Relaxed structures from a DFT study of these cases:
- the reaction CoCl2(PMe3)* + PMe3(g) → CoCl2(PMe3)2* at a top Co atom (originally bonded to 5 O) on bare CoO(100)
- the reaction CoCl2(PMe3)2* + 2 H* (on O) → Co vacancy holding 2 H + CoCl2(PMe3)2(g) at a top Co atom (originally bonded to 5 O) on bare CoO(100)
- the reaction Co* + 2 HCl(g) + 2 PMe3(g) → Co vacancy holding 2 H + CoCl2(PMe3)2(g) at a top Co atom (originally bonded to 5 O) on bare CoO(100)
- the etch reaction CoO(s) + 2 HCl(g) + 2 PMe3(g) → CoCl2(PMe3)2(g) + H2O(g) of bulk CoO (Fm-3m)
- a top Co atom (originally bonded to 5 O) carrying 2 Cl and 1 PMe3 (the surface has 2 H on its O atoms) on bare CoO(100)
- a top Co atom (originally bonded to 5 O) carrying 2 Cl and 2 PMe3 (the surface has 2 H on its O atoms) on bare CoO(100)

They can include metastable forms and reference structures, such as a clean host or a free molecule. Learned potentials proposed many of the starting structures, and made any amorphous part.

A slab (C6Cl2Co64H20O64P2), relaxed in r2SCAN+rVV10 with the first 32 atoms held:
158
Lattice="11.9444 0 0 2.9861 11.9028 0 0 0 25" pbc="T T F"
Co 1.493 1.45 6.023
Co 4.479 1.45 6.024
Co 7.465 1.45 6.023
Co 10.451 1.45 6.024
O 2.986 2.96 6
O 5.972 2.96 6
O 8.958 2.96 6
O 11.944 2.96 6
Co 1.493 4.425 6.023
Co 4.479 4.425 6.024
Co 7.465 4.425 6.024
Co 10.452 4.425 6.024
O 2.986 5.935 6
O 5.972 5.935 6
O 8.958 5.935 6
O 11.944 5.935 6
Co 4.479 7.401 6.023
Co 7.465 7.401 6.024
Co 10.451 7.401 6.024
Co 13.438 7.401 6.024
O 2.986 8.911 6
O 5.972 8.911 6
O 8.958 8.911 6
O 11.944 8.911 6
Co 4.479 10.377 6.023
Co 7.465 10.377 6.024
Co 10.451 10.377 6.023
Co 13.438 10.377 6.024
O 2.986 11.887 6
O 5.972 11.887 6
O 8.958 11.887 6
O 11.944 11.887 6
Co 2.987 0.023 8.09
Co 5.972 0.021 8.092
Co 8.963 0.021 8.09
Co 11.946 0.026 8.092
O 1.494 1.516 8.117
O 4.477 1.516 8.117
O 7.455 1.524 8.113
O 10.446 1.51 8.106
Co 2.986 3.011 8.102
Co 5.953 3.006 8.106
Co 8.95 2.999 8.091
Co 11.947 3.002 8.095
O 1.487 4.483 8.141
O 4.485 4.492 8.119
O 7.447 4.499 8.12
O 10.448 4.486 8.105
Co 2.993 5.977 8.102
Co 5.942 5.982 8.128
Co 8.958 5.976 8.083
Co 11.96 5.974 8.102
O 4.481 7.485 8.134
O 7.449 7.457 8.116
O 10.46 7.46 8.112
O 13.45 7.486 8.125
Co 3.001 8.931 8.138
Co 5.956 8.943 8.11
Co 8.966 8.948 8.081
Co 11.962 8.941 8.106
O 4.465 10.433 8.13
O 7.459 10.431 8.111
O 10.471 10.441 8.103
O 13.465 10.427 8.134
O 3.003 5.992 10.142
O 2.996 0.027 10.176
O 5.984 0.025 10.188
O 8.942 0.036 10.186
O 11.943 0.025 10.196
Co 1.496 1.52 10.212
Co 4.476 1.521 10.226
Co 7.446 1.528 10.208
Co 10.439 1.508 10.202
O 3.001 3.011 10.223
O 5.923 3.021 10.241
O 8.946 2.991 10.193
O 11.922 2.984 10.19
Co 7.433 4.496 10.188
Co 10.439 4.487 10.19
O 8.972 5.965 10.177
O 11.944 5.993 10.199
Co 7.471 7.474 10.173
Co 10.474 7.475 10.213
O 5.964 8.942 10.234
O 11.991 8.943 10.223
O 8.991 8.972 10.154
Co 4.49 10.446 10.214
Co 7.474 10.439 10.205
Co 10.468 10.449 10.198
Co 13.446 10.437 10.217
Co 1.522 4.546 10.286
Co 4.433 4.535 10.293
O 5.941 5.99 10.306
Co 13.486 7.425 10.277
Co 4.48 7.41 10.375
O 3.029 8.9 10.391
O 7.443 4.487 12.236
Co 8.961 6.026 12.234
O 7.628 7.547 12.201
Co 3.017 0.093 12.279
Co 5.969 0.076 12.283
Co 8.941 0.101 12.293
Co 11.924 0.111 12.292
O 1.485 1.483 12.33
O 4.498 1.48 12.313
O 7.463 1.551 12.334
O 10.416 1.559 12.337
Co 2.784 3.003 12.298
Co 6.012 2.99 12.325
Co 11.825 2.996 12.27
Co 8.925 3.052 12.294
O 1.279 4.349 12.326
O 10.342 4.535 12.336
Co 11.871 5.87 12.307
O 10.441 7.509 12.287
Co 9.022 9.011 12.264
Co 6.013 9.064 12.29
Co 11.874 9.063 12.305
O 7.489 10.455 12.3
O 10.445 10.507 12.325
O 4.54 10.553 12.287
O 13.394 10.557 12.272
O 13.151 7.46 12.391
Co 3.022 9.248 12.408
O 4.378 4.245 12.459
Co 6.323 6.112 12.532
O 4.832 7.493 12.581
H 4.177 5.039 12.976
H 13.786 7.357 13.116
H 1.823 5.201 14.248
H 7.902 9.835 14.428
Co 4.974 7.329 14.478
Cl 2.804 8.864 14.675
H 5.27 11.049 14.675
Cl 6.856 5.889 14.879
H 4.229 3.679 14.989
H 8.306 8.298 15.238
C 1.866 5.625 15.258
H 13.28 6.577 15.27
C 7.818 9.266 15.358
P 6.044 9.013 15.719
C 5.403 10.721 15.71
P 3.598 5.888 15.766
H 1.379 4.93 15.947
C 4.171 4.164 15.967
H 8.297 9.828 16.163
H 4.423 10.746 16.184
H 6.09 11.393 16.229
H 5.17 4.155 16.401
H 3.479 3.607 16.603
C 3.376 6.403 17.505
H 2.964 7.412 17.528
C 6.106 8.645 17.509
H 6.559 7.664 17.656
H 5.097 8.636 17.92
H 2.69 5.723 18.017
H 4.335 6.397 18.021
H 6.699 9.398 18.032

A slab (C6Cl2Co64H20O64P2), relaxed in r2SCAN+rVV10 with the first 32 atoms held:
158
Lattice="11.9444 0 0 2.9861 11.9028 0 0 0 25" pbc="T T F"
Co 1.493 1.45 6.023
Co 4.479 1.45 6.024
Co 7.465 1.45 6.023
Co 10.451 1.45 6.024
O 2.986 2.96 6
O 5.972 2.96 6
O 8.958 2.96 6
O 11.944 2.96 6
Co 1.493 4.425 6.023
Co 4.479 4.425 6.024
Co 7.465 4.425 6.024
Co 10.452 4.425 6.024
O 2.986 5.935 6
O 5.972 5.935 6
O 8.958 5.935 6
O 11.944 5.935 6
Co 4.479 7.401 6.023
Co 7.465 7.401 6.024
Co 10.451 7.401 6.024
Co 13.438 7.401 6.024
O 2.986 8.911 6
O 5.972 8.911 6
O 8.958 8.911 6
O 11.944 8.911 6
Co 4.479 10.377 6.023
Co 7.465 10.377 6.024
Co 10.451 10.377 6.023
Co 13.438 10.377 6.024
O 2.986 11.887 6
O 5.972 11.887 6
O 8.958 11.887 6
O 11.944 11.887 6
Co 2.992 0.027 8.087
Co 5.973 0.021 8.091
Co 8.96 0.023 8.088
Co 11.946 0.028 8.092
O 1.497 1.52 8.117
O 4.482 1.519 8.118
O 7.455 1.524 8.112
O 10.447 1.512 8.105
Co 2.99 3.012 8.105
Co 5.957 3.008 8.11
Co 8.95 3 8.092
Co 11.946 3.002 8.097
O 1.489 4.485 8.139
O 4.491 4.495 8.121
O 7.442 4.505 8.133
O 10.445 4.488 8.108
Co 2.998 5.973 8.098
Co 5.944 5.981 8.133
Co 8.953 5.976 8.09
Co 11.954 5.97 8.098
O 4.491 7.479 8.133
O 7.444 7.452 8.133
O 10.453 7.458 8.111
O 13.443 7.481 8.111
Co 3.001 8.936 8.123
Co 5.961 8.942 8.113
Co 8.962 8.942 8.088
Co 11.955 8.941 8.099
O 4.474 10.437 8.12
O 7.463 10.425 8.115
O 10.465 10.435 8.105
O 13.457 10.429 8.12
O 3.008 5.99 10.138
O 3.006 0.032 10.164
O 5.989 0.015 10.182
O 8.943 0.028 10.182
O 11.935 0.036 10.193
Co 1.493 1.524 10.211
Co 4.485 1.522 10.229
Co 7.45 1.522 10.208
Co 10.445 1.508 10.207
O 3.009 3.022 10.229
O 5.93 3.031 10.241
O 8.951 2.981 10.19
O 11.929 2.998 10.191
Co 7.441 4.492 10.215
Co 10.44 4.483 10.197
O 8.965 5.966 10.188
O 11.942 5.998 10.195
Co 13.489 7.432 10.224
Co 7.464 7.469 10.214
Co 10.476 7.47 10.219
O 5.965 8.931 10.244
O 8.993 8.947 10.172
O 11.984 8.928 10.218
Co 7.477 10.435 10.206
Co 10.466 10.443 10.198
Co 13.443 10.441 10.197
Co 4.492 10.456 10.196
Co 1.523 4.547 10.282
Co 4.431 4.535 10.305
Co 4.452 7.445 10.349
O 3.017 8.929 10.308
O 5.91 6.003 10.366
O 13.378 10.502 12.242
O 4.53 10.591 12.243
Co 2.997 0.1 12.26
Co 5.974 0.055 12.279
Co 8.95 0.087 12.289
Co 11.934 0.078 12.306
O 4.501 1.432 12.303
O 1.476 1.512 12.319
O 7.477 1.529 12.333
O 10.43 1.54 12.337
Co 2.795 3.01 12.3
Co 6.045 2.96 12.336
Co 8.939 3.049 12.288
Co 11.842 2.998 12.281
O 1.29 4.382 12.338
O 7.478 4.479 12.266
O 10.365 4.532 12.329
Co 11.886 5.89 12.286
Co 8.983 6.037 12.259
O 13.365 7.447 12.325
O 7.583 7.52 12.269
O 10.512 7.518 12.343
Co 9.015 9 12.274
Co 6 9.092 12.308
Co 11.895 9.063 12.287
O 7.505 10.419 12.293
O 10.44 10.495 12.321
Co 3.019 9.178 12.387
O 4.428 4.177 12.496
Co 6.181 6.071 12.452
O 4.634 7.691 12.601
H 2.157 6.96 12.724
H 4.389 4.773 13.258
H 2.207 4.64 14.293
H 6.89 10.92 14.429
Co 4.406 7.875 14.501
H 8.161 8.278 14.57
Cl 5.944 5.734 14.777
H 12.685 7.117 14.802
Cl 2.935 9.705 14.797
H 5.334 11.234 15.24
H 3.62 4.203 15.301
C 2.659 4.716 15.289
C 6.32 10.782 15.353
C 7.853 8.39 15.613
P 2.886 6.472 15.718
P 6.135 8.991 15.657
C 13.099 7.044 15.811
H 1.986 4.247 16.012
H 7.905 7.404 16.073
H 8.518 9.086 16.128
H 6.858 11.256 16.177
H 13.064 8.039 16.252
H 12.498 6.347 16.4
C 5.761 8.97 17.446
C 3.345 6.362 17.482
H 4.34 5.923 17.562
H 4.783 9.424 17.612
H 5.745 7.943 17.807
H 3.355 7.355 17.928
H 2.629 5.735 18.019
H 6.518 9.534 17.997

A slab (C6Cl2Co64H20O64P2), relaxed in r2SCAN+rVV10 with the first 32 atoms held:
158
Lattice="11.9444 0 0 2.9861 11.9028 0 0 0 25" pbc="T T F"
Co 1.493 1.45 6.023
Co 4.479 1.45 6.024
Co 7.465 1.45 6.023
Co 10.451 1.45 6.024
O 2.986 2.96 6
O 5.972 2.96 6
O 8.958 2.96 6
O 11.944 2.96 6
Co 1.493 4.425 6.023
Co 4.479 4.425 6.024
Co 7.465 4.425 6.024
Co 10.452 4.425 6.024
O 2.986 5.935 6
O 5.972 5.935 6
O 8.958 5.935 6
O 11.944 5.935 6
Co 4.479 7.401 6.023
Co 7.465 7.401 6.024
Co 10.451 7.401 6.024
Co 13.438 7.401 6.024
O 2.986 8.911 6
O 5.972 8.911 6
O 8.958 8.911 6
O 11.944 8.911 6
Co 4.479 10.377 6.023
Co 7.465 10.377 6.024
Co 10.451 10.377 6.023
Co 13.438 10.377 6.024
O 2.986 11.887 6
O 5.972 11.887 6
O 8.958 11.887 6
O 11.944 11.887 6
Co 2.988 0.023 8.09
Co 5.972 0.021 8.093
Co 8.963 0.021 8.09
Co 11.946 0.025 8.09
O 1.495 1.516 8.116
O 4.478 1.515 8.117
O 7.454 1.523 8.113
O 10.446 1.51 8.105
Co 2.986 3.011 8.102
Co 5.953 3.005 8.106
Co 8.951 2.999 8.09
Co 11.946 3.002 8.095
O 1.487 4.484 8.14
O 4.486 4.493 8.118
O 7.444 4.501 8.12
O 10.448 4.487 8.105
Co 2.993 5.978 8.102
Co 5.942 5.982 8.127
Co 8.958 5.977 8.084
Co 11.96 5.974 8.102
O 4.48 7.487 8.134
O 7.449 7.456 8.116
O 10.461 7.461 8.112
O 13.449 7.486 8.123
Co 3 8.932 8.136
Co 5.957 8.943 8.111
Co 8.966 8.948 8.081
Co 11.962 8.941 8.107
O 4.466 10.432 8.128
O 7.46 10.43 8.112
O 10.47 10.44 8.104
O 13.464 10.426 8.133
O 3.002 5.992 10.142
O 3.002 0.026 10.176
O 5.986 0.022 10.19
O 8.944 0.036 10.185
O 11.944 0.025 10.191
Co 1.494 1.521 10.209
Co 4.477 1.52 10.227
Co 7.445 1.527 10.209
Co 10.439 1.509 10.201
O 2.999 3.01 10.222
O 5.921 3.02 10.24
O 8.946 2.99 10.191
O 11.921 2.987 10.189
Co 7.432 4.496 10.186
Co 10.439 4.488 10.19
O 8.974 5.965 10.178
O 11.946 5.995 10.202
Co 7.47 7.472 10.177
Co 10.475 7.475 10.215
O 5.968 8.943 10.236
O 11.99 8.941 10.225
O 8.989 8.968 10.155
Co 4.491 10.443 10.208
Co 7.477 10.437 10.21
Co 10.47 10.448 10.199
Co 13.447 10.436 10.215
Co 1.522 4.546 10.287
Co 4.431 4.535 10.291
O 5.938 5.99 10.309
Co 13.488 7.425 10.276
Co 4.478 7.413 10.37
O 3.025 8.9 10.382
O 7.443 4.487 12.229
Co 8.962 6.026 12.237
O 7.625 7.54 12.209
Co 3 0.092 12.269
Co 5.962 0.073 12.287
Co 8.94 0.103 12.292
Co 11.917 0.108 12.286
O 1.474 1.486 12.324
O 4.491 1.475 12.313
O 7.459 1.55 12.333
O 10.413 1.56 12.336
Co 2.78 3.001 12.297
Co 6.011 2.988 12.326
Co 11.822 2.999 12.271
Co 8.922 3.054 12.29
O 1.28 4.352 12.329
O 10.343 4.538 12.335
Co 11.873 5.876 12.306
O 10.446 7.514 12.293
Co 9.026 9.015 12.263
Co 6.018 9.067 12.297
Co 11.882 9.069 12.31
O 7.503 10.441 12.313
O 4.535 10.549 12.27
O 10.45 10.508 12.324
O 13.398 10.556 12.27
O 13.169 7.471 12.398
Co 3.026 9.234 12.41
O 4.377 4.242 12.456
Co 6.303 6.11 12.515
O 4.815 7.51 12.577
H 4.179 5.025 12.989
H 1.861 7.34 13.116
H 1.731 5.259 14.253
H 6.505 11.017 14.425
Co 4.947 7.338 14.478
Cl 2.839 8.947 14.706
H 8.255 8.884 14.779
Cl 6.76 5.831 14.863
H 4.102 3.695 14.956
H 4.809 11.015 14.981
H 13.226 6.673 15.249
C 1.782 5.704 15.253
C 5.839 10.805 15.268
P 6.033 9.039 15.7
P 3.523 5.914 15.757
C 7.85 8.893 15.795
C 4.046 4.171 15.937
H 1.272 5.038 15.954
H 6.134 11.433 16.112
H 8.122 7.949 16.265
H 8.279 9.731 16.349
H 5.039 4.128 16.382
H 3.331 3.627 16.559
C 3.321 6.406 17.506
C 5.569 9.065 17.469
H 2.924 7.42 17.55
H 4.504 9.277 17.555
H 5.775 8.095 17.92
H 2.632 5.726 18.011
H 4.284 6.379 18.014
H 6.135 9.835 17.998

A slab (C6Cl2Co64H20O64P2, net moment 2 μB), relaxed in r2SCAN+rVV10 with the first 32 atoms held:
158
Lattice="11.9444 0 0 2.9861 11.9028 0 0 0 25" pbc="T T F"
Co 1.493 1.45 6.023
Co 4.479 1.45 6.024
Co 7.465 1.45 6.023
Co 10.451 1.45 6.024
O 2.986 2.96 6
O 5.972 2.96 6
O 8.958 2.96 6
O 11.944 2.96 6
Co 1.493 4.425 6.023
Co 4.479 4.425 6.024
Co 7.465 4.425 6.024
Co 10.452 4.425 6.024
O 2.986 5.935 6
O 5.972 5.935 6
O 8.958 5.935 6
O 11.944 5.935 6
Co 4.479 7.401 6.023
Co 7.465 7.401 6.024
Co 10.451 7.401 6.024
Co 13.438 7.401 6.024
O 2.986 8.911 6
O 5.972 8.911 6
O 8.958 8.911 6
O 11.944 8.911 6
Co 4.479 10.377 6.023
Co 7.465 10.377 6.024
Co 10.451 10.377 6.023
Co 13.438 10.377 6.024
O 2.986 11.887 6
O 5.972 11.887 6
O 8.958 11.887 6
O 11.944 11.887 6
Co 2.993 0.028 8.09
Co 5.976 0.02 8.093
Co 8.96 0.021 8.094
Co 11.943 0.026 8.093
O 1.506 1.531 8.13
O 4.482 1.524 8.124
O 7.462 1.517 8.118
O 10.456 1.515 8.114
Co 3 3.01 8.114
Co 5.964 3.007 8.111
Co 8.956 3.002 8.09
Co 11.95 3.006 8.105
O 1.499 4.471 8.131
O 4.481 4.483 8.127
O 7.448 4.496 8.129
O 10.454 4.486 8.114
Co 2.998 5.975 8.101
Co 5.946 5.974 8.125
Co 8.955 5.971 8.093
Co 11.954 5.97 8.098
O 7.45 7.45 8.121
O 4.485 7.477 8.136
O 10.457 7.462 8.11
O 13.437 7.465 8.111
Co 2.982 8.941 8.1
Co 5.961 8.947 8.097
Co 8.956 8.945 8.087
Co 11.954 8.938 8.108
O 7.464 10.441 8.104
O 10.463 10.436 8.112
O 13.432 10.439 8.117
O 4.465 10.452 8.11
O 3.011 0.048 10.18
O 5.995 0.012 10.19
O 8.967 0.013 10.206
O 11.944 0.033 10.193
Co 1.502 1.539 10.213
Co 4.51 1.523 10.228
Co 7.46 1.519 10.21
Co 10.464 1.514 10.206
O 5.948 3.025 10.241
O 8.972 2.968 10.182
O 11.954 3.047 10.229
Co 7.442 4.493 10.223
Co 10.443 4.49 10.219
O 2.992 5.974 10.158
O 8.961 5.963 10.18
O 11.951 5.982 10.205
Co 7.439 7.466 10.2
Co 10.433 7.474 10.206
O 11.958 8.924 10.239
O 2.937 8.954 10.204
O 5.958 8.977 10.174
O 8.97 8.961 10.17
Co 7.471 10.438 10.203
Co 10.462 10.434 10.209
Co 13.434 10.439 10.222
Co 4.502 10.467 10.189
O 3.031 3.05 10.318
Co 1.539 4.536 10.251
Co 4.459 4.529 10.311
O 5.914 5.968 10.299
Co 4.428 7.447 10.302
Co 13.467 7.416 10.258
O 7.48 7.529 12.23
Co 3.146 9.135 12.22
Co 5.998 0.038 12.295
Co 3.016 0.07 12.279
Co 8.976 0.079 12.289
Co 11.957 0.073 12.301
O 4.536 1.434 12.307
O 1.471 1.526 12.275
O 7.482 1.539 12.307
O 10.437 1.51 12.343
Co 11.863 2.924 12.316
Co 8.913 3.053 12.259
O 7.483 4.496 12.27
O 10.35 4.495 12.323
Co 8.85 6.029 12.29
Co 11.678 6.014 12.262
O 10.371 7.524 12.317
O 4.519 7.725 12.327
Co 6.017 9.028 12.301
Co 8.94 8.997 12.28
Co 11.907 9.086 12.318
O 7.496 10.451 12.306
O 10.469 10.493 12.338
O 13.487 10.452 12.341
O 4.539 10.587 12.303
Co 3.066 2.855 12.382
Co 6.034 3.03 12.408
O 1.187 4.517 12.362
Co 5.862 6.08 12.388
O 13.182 7.467 12.393
O 4.637 4.315 12.74
H 2.003 7.192 12.916
H 1.794 4.674 13.099
H 6.684 1.112 14.397
Cl 2.755 3.1 14.709
Co 4.624 4.419 14.717
Cl 6.19 6.077 14.714
H 5.013 0.791 14.923
H 3.494 7.423 14.861
H 8.109 3.42 15.121
H 1.973 6.517 15.057
C 5.996 1.136 15.248
C 2.835 6.933 15.584
P 5.877 2.868 15.838
H 6.38 0.479 16.033
C 7.636 3.285 16.097
H 2.477 7.66 16.317
P 3.745 5.559 16.376
H 7.713 4.235 16.627
H 8.158 2.503 16.654
H 1.671 4.403 16.854
H 5.453 7.12 17.081
H 4.288 2.15 17.509
C 2.46 4.844 17.46
C 5.307 2.537 17.551
C 4.789 6.43 17.597
H 5.947 1.799 18.042
H 5.308 3.454 18.141
H 2.886 4.063 18.089
H 2.041 5.625 18.098
H 5.401 5.716 18.15
H 4.159 6.977 18.301

A slab (C6Cl2Co64H20O64P2, net moment 2 μB), relaxed in r2SCAN+rVV10 with the first 32 atoms held:
158
Lattice="11.9444 0 0 2.9861 11.9028 0 0 0 25" pbc="T T F"
Co 1.493 1.45 6.023
Co 4.479 1.45 6.024
Co 7.465 1.45 6.023
Co 10.451 1.45 6.024
O 2.986 2.96 6
O 5.972 2.96 6
O 8.958 2.96 6
O 11.944 2.96 6
Co 1.493 4.425 6.023
Co 4.479 4.425 6.024
Co 7.465 4.425 6.024
Co 10.452 4.425 6.024
O 2.986 5.935 6
O 5.972 5.935 6
O 8.958 5.935 6
O 11.944 5.935 6
Co 4.479 7.401 6.023
Co 7.465 7.401 6.024
Co 10.451 7.401 6.024
Co 13.438 7.401 6.024
O 2.986 8.911 6
O 5.972 8.911 6
O 8.958 8.911 6
O 11.944 8.911 6
Co 4.479 10.377 6.023
Co 7.465 10.377 6.024
Co 10.451 10.377 6.023
Co 13.438 10.377 6.024
O 2.986 11.887 6
O 5.972 11.887 6
O 8.958 11.887 6
O 11.944 11.887 6
Co 2.987 0.028 8.096
Co 5.967 0.025 8.089
Co 8.958 0.025 8.089
Co 11.945 0.024 8.094
O 1.501 1.522 8.124
O 4.475 1.522 8.122
O 7.456 1.519 8.116
O 10.448 1.507 8.103
Co 2.993 3.014 8.118
Co 5.961 3.009 8.113
Co 8.954 3 8.09
Co 11.946 3.004 8.094
O 1.498 4.483 8.138
O 4.49 4.487 8.127
O 7.452 4.502 8.13
O 10.447 4.494 8.107
Co 2.999 5.967 8.097
Co 5.953 5.97 8.123
Co 8.955 5.976 8.096
Co 11.953 5.967 8.097
O 4.497 7.471 8.118
O 7.449 7.458 8.133
O 10.451 7.467 8.114
O 13.435 7.474 8.105
Co 2.997 8.943 8.103
Co 5.962 8.948 8.111
Co 8.958 8.945 8.09
Co 11.954 8.941 8.1
O 4.478 10.444 8.121
O 7.464 10.429 8.119
O 10.461 10.433 8.113
O 13.442 10.431 8.116
O 3.02 5.998 10.145
O 2.992 0.035 10.188
O 5.97 0.018 10.176
O 8.946 0.017 10.195
O 11.912 0.013 10.19
Co 1.494 1.544 10.206
Co 4.481 1.543 10.226
Co 7.45 1.525 10.21
Co 10.449 1.514 10.203
O 5.957 3.044 10.24
O 8.961 2.98 10.181
O 11.923 3.004 10.174
Co 7.467 4.483 10.224
Co 10.448 4.485 10.207
O 8.968 5.978 10.193
O 11.942 5.998 10.196
Co 13.492 7.427 10.22
Co 7.462 7.467 10.214
Co 10.466 7.468 10.22
O 3.009 8.942 10.23
O 5.936 8.944 10.237
O 11.993 8.922 10.233
O 8.98 8.95 10.194
Co 13.428 10.447 10.208
Co 4.486 10.461 10.228
Co 7.455 10.453 10.211
Co 10.449 10.455 10.193
O 3.023 3.048 10.275
Co 1.525 4.533 10.283
Co 4.441 4.529 10.335
O 5.937 5.989 10.325
Co 4.456 7.439 10.272
Co 2.968 0.127 12.29
Co 5.949 0.078 12.275
Co 8.952 0.098 12.286
Co 11.954 0.119 12.284
O 1.46 1.544 12.251
O 4.505 1.487 12.279
O 7.467 1.531 12.304
O 10.441 1.542 12.33
Co 8.987 3.039 12.277
Co 11.917 3.032 12.287
O 1.337 4.456 12.292
O 7.568 4.47 12.287
O 10.408 4.533 12.315
Co 8.985 6.036 12.302
Co 11.897 5.963 12.278
O 7.541 7.515 12.28
Co 6.106 9.05 12.329
Co 8.973 9.005 12.265
Co 11.821 9.077 12.273
Co 2.94 9.154 12.28
O 7.473 10.477 12.32
O 10.402 10.506 12.309
O 13.363 10.464 12.34
O 4.464 10.586 12.31
Co 5.984 2.983 12.376
Co 2.924 3.093 12.398
Co 6.119 5.888 12.372
O 10.515 7.514 12.365
O 13.507 7.467 12.371
H 2.192 6.744 12.526
O 4.498 7.821 12.464
O 4.654 4.402 12.646
H 4.418 7.267 13.254
H 13.104 5.186 14.438
H 7.532 2.372 14.573
Cl 3.09 2.771 14.749
Co 4.57 4.473 14.672
Cl 6.033 6.216 14.721
H 2.688 7.747 14.656
H 8.019 4.025 14.99
C 7.615 3.094 15.392
C 13.229 5.299 15.52
C 3.04 7.498 15.661
H 5.337 1.095 15.811
H 4.043 7.902 15.796
P 3.036 5.678 15.862
H 12.584 6.092 15.905
H 12.961 4.347 15.976
P 5.955 3.406 16.095
H 8.29 2.694 16.154
H 2.357 7.958 16.379
C 5.495 1.74 16.676
H 4.556 1.784 17.228
H 6.28 1.324 17.31
H 6.708 5.27 17.442
C 6.401 4.246 17.659
C 3.088 5.536 17.686
H 3.052 4.482 17.967
H 4.013 5.972 18.064
H 2.238 6.056 18.137
H 7.221 3.722 18.154
H 5.541 4.269 18.326

A slab (C6Cl2Co64H20O64P2, net moment 2 μB), relaxed in r2SCAN+rVV10 with the first 32 atoms held:
158
Lattice="11.9444 0 0 2.9861 11.9028 0 0 0 25" pbc="T T F"
Co 1.493 1.45 6.023
Co 4.479 1.45 6.024
Co 7.465 1.45 6.023
Co 10.451 1.45 6.024
O 2.986 2.96 6
O 5.972 2.96 6
O 8.958 2.96 6
O 11.944 2.96 6
Co 1.493 4.425 6.023
Co 4.479 4.425 6.024
Co 7.465 4.425 6.024
Co 10.452 4.425 6.024
O 2.986 5.935 6
O 5.972 5.935 6
O 8.958 5.935 6
O 11.944 5.935 6
Co 4.479 7.401 6.023
Co 7.465 7.401 6.024
Co 10.451 7.401 6.024
Co 13.438 7.401 6.024
O 2.986 8.911 6
O 5.972 8.911 6
O 8.958 8.911 6
O 11.944 8.911 6
Co 4.479 10.377 6.023
Co 7.465 10.377 6.024
Co 10.451 10.377 6.023
Co 13.438 10.377 6.024
O 2.986 11.887 6
O 5.972 11.887 6
O 8.958 11.887 6
O 11.944 11.887 6
Co 2.994 0.028 8.09
Co 5.977 0.02 8.091
Co 8.959 0.022 8.094
Co 11.943 0.026 8.092
O 1.506 1.529 8.129
O 4.482 1.523 8.123
O 7.462 1.517 8.119
O 10.456 1.513 8.116
Co 3 3.011 8.114
Co 5.962 3.009 8.112
Co 8.955 3.002 8.091
Co 11.948 3.005 8.104
O 1.496 4.471 8.13
O 4.479 4.484 8.133
O 7.446 4.494 8.129
O 10.452 4.485 8.115
Co 3 5.974 8.1
Co 5.946 5.974 8.128
Co 8.955 5.972 8.093
Co 11.952 5.969 8.096
O 4.486 7.479 8.135
O 7.452 7.45 8.121
O 10.457 7.462 8.111
O 13.437 7.465 8.107
Co 2.983 8.941 8.099
Co 5.963 8.946 8.098
Co 8.956 8.944 8.087
Co 11.953 8.938 8.106
O 7.466 10.441 8.104
O 10.464 10.436 8.112
O 13.434 10.439 8.116
O 4.467 10.454 8.109
O 3.014 0.049 10.183
O 5.993 0.01 10.188
O 8.966 0.011 10.208
O 11.944 0.033 10.193
Co 1.5 1.536 10.211
Co 4.508 1.521 10.227
Co 7.459 1.518 10.213
Co 10.461 1.513 10.207
O 5.944 3.018 10.241
O 8.971 2.965 10.186
O 11.951 3.045 10.229
Co 1.538 4.535 10.245
Co 7.444 4.495 10.219
Co 10.442 4.488 10.22
O 2.99 5.979 10.152
O 8.965 5.964 10.182
O 11.953 5.979 10.204
Co 7.443 7.467 10.204
Co 10.435 7.473 10.206
O 11.96 8.923 10.239
O 2.941 8.956 10.201
O 5.961 8.979 10.176
O 8.971 8.96 10.173
Co 7.473 10.438 10.205
Co 10.463 10.432 10.209
Co 13.434 10.44 10.219
Co 4.505 10.468 10.188
O 3.019 3.038 10.306
Co 4.448 4.536 10.34
O 5.924 5.978 10.298
Co 4.433 7.447 10.302
Co 13.467 7.418 10.252
O 7.483 7.529 12.242
Co 3.149 9.143 12.214
Co 6.006 0.043 12.287
Co 3.022 0.069 12.286
Co 8.972 0.075 12.293
Co 11.957 0.071 12.301
O 4.546 1.435 12.317
O 1.467 1.52 12.275
O 7.473 1.532 12.319
O 10.434 1.506 12.344
Co 11.862 2.919 12.315
Co 8.913 3.051 12.264
O 7.483 4.496 12.264
O 10.356 4.494 12.327
Co 8.857 6.027 12.29
Co 11.688 6.007 12.256
O 10.381 7.524 12.317
O 4.522 7.729 12.325
Co 6.023 9.032 12.302
Co 8.945 8.997 12.284
Co 11.913 9.08 12.315
O 13.488 10.448 12.341
O 7.501 10.454 12.31
O 10.473 10.49 12.339
O 4.543 10.588 12.302
Co 3.063 2.848 12.368
Co 6.026 3.039 12.372
O 1.2 4.502 12.359
Co 5.881 6.08 12.39
O 13.194 7.453 12.394
O 4.608 4.359 12.627
H 2.047 7.173 12.865
H 1.818 4.668 13.085
H 7.554 2.273 14.487
H 3.761 7.875 14.543
Cl 2.843 3.033 14.698
Co 4.578 4.499 14.652
H 13.187 6.131 14.673
Cl 6.251 6.019 14.756
H 5.129 0.977 15.147
H 8.011 3.851 15.165
C 7.56 2.885 15.395
C 3.664 7.705 15.62
C 1.514 5.876 15.701
H 13.084 4.875 15.911
P 3.333 5.934 15.914
P 5.838 3.13 15.96
H 2.864 8.321 16.037
C 5.279 1.402 16.143
H 4.617 7.978 16.071
H 8.145 2.372 16.163
H 12.982 6.599 16.366
H 6.017 0.812 16.69
H 4.321 1.37 16.66
C 6.132 3.628 17.697
H 6.56 4.631 17.708
C 3.441 5.841 17.738
H 3.11 4.858 18.076
H 4.474 5.991 18.051
H 6.825 2.938 18.183
H 5.194 3.64 18.25
H 2.813 6.607 18.198
